Calculated properties

We ran SG4 on ordered Mg0.5Zn0.5Se in R-3m, no. 166 and found that its volume is 19.2 Å³ per atom.